First-principles data

Compound, Symmetry, Theory, Result
Sn2Ni4LaCa, "P-6m2, hexagonal", r²SCAN, ε2 at 3 eV excluding the intraband (Drude) term 7.7; ε2 at 5 eV excluding the intraband (Drude) term 6.4
Sn2Ni2Ba, "P4/nmm, tetragonal", r²SCAN, ε2 at 0.5 eV excluding the intraband (Drude) term 77; ε2 at 0.75 eV excluding the intraband (Drude) term 46; ε2 at 1 eV excluding the intraband (Drude) term 30; ε2 at 1.25 eV excluding the intraband (Drude) term 22; ε2 at 1.5 eV excluding the intraband (Drude) term 16; ε2 at 2 eV excluding the intraband (Drude) term 10
Ni3La3Sb4, "I-43d, cubic", r²SCAN, ε2 at 0.5 eV excluding the intraband (Drude) term 62; ε2 at 0.75 eV excluding the intraband (Drude) term 21; ε2 at 1 eV excluding the intraband (Drude) term 14; ε2 at 1.25 eV excluding the intraband (Drude) term 11; ε2 at 1.5 eV excluding the intraband (Drude) term 8.0; ε2 at 2 eV excluding the intraband (Drude) term 13
BiSnNb, "Fddd, orthorhombic", r²SCAN, ε2 at 3 eV excluding the intraband (Drude) term 23; ε2 at 5 eV excluding the intraband (Drude) term 12
Ag2CuSn, F-43m, r²SCAN, ε2 at 0.5 eV excluding the intraband (Drude) term 28; ε2 at 0.75 eV excluding the intraband (Drude) term 29; ε2 at 1 eV excluding the intraband (Drude) term 21; ε2 at 1.25 eV excluding the intraband (Drude) term 9.2; ε2 at 1.5 eV excluding the intraband (Drude) term 15; ε2 at 2 eV excluding the intraband (Drude) term 27
Ga3ZnAg4, "Immm, orthorhombic", r²SCAN, ε2 at 3 eV excluding the intraband (Drude) term 7.4; ε2 at 5 eV excluding the intraband (Drude) term 3.0
RuMoTi6, "I4/mmm, tetragonal", r²SCAN, ε2 at 0.5 eV excluding the intraband (Drude) term 83; ε2 at 0.75 eV excluding the intraband (Drude) term 64; ε2 at 1 eV excluding the intraband (Drude) term 37; ε2 at 1.25 eV excluding the intraband (Drude) term 26; ε2 at 1.5 eV excluding the intraband (Drude) term 22; ε2 at 2 eV excluding the intraband (Drude) term 27
GaIn2Ag3, "Cmcm, orthorhombic", r²SCAN, ε2 at 3 eV excluding the intraband (Drude) term 7.4; ε2 at 5 eV excluding the intraband (Drude) term 3.0
In3S4, "Fd-3m, cubic", r²SCAN, ε2 at 3 eV excluding the intraband (Drude) term 1.8; ε2 at 5 eV excluding the intraband (Drude) term 7.5
ScY3La4S8, "R-3m, rhombohedral", r²SCAN, ε2 at 0.5 eV excluding the intraband (Drude) term 43; ε2 at 0.75 eV excluding the intraband (Drude) term 9.7; ε2 at 1 eV excluding the intraband (Drude) term 4.0; ε2 at 1.25 eV excluding the intraband (Drude) term 2.6; ε2 at 1.5 eV excluding the intraband (Drude) term 2.0; ε2 at 2 eV excluding the intraband (Drude) term 1.9
CuIr5Ti6, "Immm, orthorhombic", r²SCAN, ε2 at 0.5 eV excluding the intraband (Drude) term 44; ε2 at 0.75 eV excluding the intraband (Drude) term 31; ε2 at 1 eV excluding the intraband (Drude) term 29; ε2 at 1.25 eV excluding the intraband (Drude) term 30; ε2 at 1.5 eV excluding the intraband (Drude) term 28; ε2 at 2 eV excluding the intraband (Drude) term 20
Pt2MgSc2, "P4/mbm, tetragonal", r²SCAN, ε2 at 3 eV excluding the intraband (Drude) term 12; ε2 at 5 eV excluding the intraband (Drude) term 8.0
Sc3S4, "Cmmm, orthorhombic", r²SCAN, ε2 at 0.5 eV excluding the intraband (Drude) term 0.48; ε2 at 0.75 eV excluding the intraband (Drude) term 0.17; ε2 at 1 eV excluding the intraband (Drude) term 0.13; ε2 at 1.25 eV excluding the intraband (Drude) term 0.28; ε2 at 1.5 eV excluding the intraband (Drude) term 0.84; ε2 at 2 eV excluding the intraband (Drude) term 0.48
SrPdAuGa2, P4/nmm, r²SCAN, ε2 at 3 eV excluding the intraband (Drude) term 4.1; ε2 at 5 eV excluding the intraband (Drude) term 4.8
AuHfLi, "P4/nmm, tetragonal", r²SCAN, ε2 at 0.5 eV excluding the intraband (Drude) term 48; ε2 at 0.75 eV excluding the intraband (Drude) term 16; ε2 at 1 eV excluding the intraband (Drude) term 13; ε2 at 1.25 eV excluding the intraband (Drude) term 13; ε2 at 1.5 eV excluding the intraband (Drude) term 16; ε2 at 2 eV excluding the intraband (Drude) term 21
Ti2Mn3Fe, R-3m, r²SCAN, ε2 at 3 eV excluding the intraband (Drude) term 14; ε2 at 5 eV excluding the intraband (Drude) term 8.0
Pd2Rh5Fe, "I4/mmm, tetragonal", r²SCAN, ε2 at 3 eV excluding the intraband (Drude) term 14; ε2 at 5 eV excluding the intraband (Drude) term 4.4
Ti4Zn3LaO12, "Im-3, cubic", r2SCAN+U, ε2 at 0.5 eV excluding the intraband (Drude) term 1.7; ε2 at 0.75 eV excluding the intraband (Drude) term 7.5; ε2 at 1 eV excluding the intraband (Drude) term 0.96; ε2 at 1.25 eV excluding the intraband (Drude) term 0.20; ε2 at 1.5 eV excluding the intraband (Drude) term 0.02; ε2 at 2 eV excluding the intraband (Drude) term 0.00
Ga7Pd5La, "Imm2, orthorhombic", r²SCAN, ε2 at 3 eV excluding the intraband (Drude) term 12; ε2 at 5 eV excluding the intraband (Drude) term 8.7
half-Heusler PbAuGd, -, r²SCAN, ε2 at 0.5 eV excluding the intraband (Drude) term 9.3; ε2 at 0.75 eV excluding the intraband (Drude) term 12; ε2 at 1 eV excluding the intraband (Drude) term 13; ε2 at 1.25 eV excluding the intraband (Drude) term 28; ε2 at 1.5 eV excluding the intraband (Drude) term 29; ε2 at 2 eV excluding the intraband (Drude) term 26
Fe2Sr3GeO9, "P-3m1, trigonal", r2SCAN+U, ε2 at 0.5 eV excluding the intraband (Drude) term 7.6; ε2 at 0.75 eV excluding the intraband (Drude) term 7.4; ε2 at 1 eV excluding the intraband (Drude) term 7.4; ε2 at 1.25 eV excluding the intraband (Drude) term 9.8; ε2 at 1.5 eV excluding the intraband (Drude) term 8.5; ε2 at 2 eV excluding the intraband (Drude) term 3.0
Zn4RhBa2, "I4/mmm, tetragonal", r²SCAN, ε2 at 0.5 eV excluding the intraband (Drude) term 31; ε2 at 0.75 eV excluding the intraband (Drude) term 14; ε2 at 1 eV excluding the intraband (Drude) term 13; ε2 at 1.25 eV excluding the intraband (Drude) term 16; ε2 at 1.5 eV excluding the intraband (Drude) term 14; ε2 at 2 eV excluding the intraband (Drude) term 6.9
Ru2TaSc, "P4/mmm, tetragonal", r²SCAN, ε2 at 0.5 eV excluding the intraband (Drude) term 28; ε2 at 0.75 eV excluding the intraband (Drude) term 31; ε2 at 1 eV excluding the intraband (Drude) term 24; ε2 at 1.25 eV excluding the intraband (Drude) term 22; ε2 at 1.5 eV excluding the intraband (Drude) term 21; ε2 at 2 eV excluding the intraband (Drude) term 25
PdRh9Ti2, "P4/mmm, tetragonal", r²SCAN, ε2 at 3 eV excluding the intraband (Drude) term 25; ε2 at 5 eV excluding the intraband (Drude) term 5.9